LDA gives Sn<sub>2</sub>CSi<sub>9</sub> in P3 (remark: doubtful: it includes the strain energy of another functional's geometry) a mixing enthalpy with respect to P3 SnSi<sub>3</sub> and P3 CSi<sub>3</sub> of 18.98 meV atom⁻¹.